## bare α-quartz SiO2(0001) with a siloxane-bridged termination, band of the rock of CH3 bonded to N (the 2nd highest in wavenumber of 4 such; one mode per cell) at the reacting site after the step SiMe3(NMe2) → SiMe3* + NMe2*, 1.4 nm² supercell
r2SCAN+rVV10 results
remark: not checked against measurements; the product may have lower forms
out-of-plane IR intensity per cell: 1.0 km/mol

## β-phase Si3N4 (0001) surface with areal densities of 6.0 NH2/nm² and 6.0 NH/nm², band of the symmetric B-H stretch of BH2 bonded to B and N (2 modes per cell) at the reacting site after the step N-H* + B2H6 → N-B2H5* + H2, 1.5 nm² supercell
DFT (PBEsol) results
remark: not checked against measurements; the product may have lower forms
out-of-plane IR intensity per cell: 17 km/mol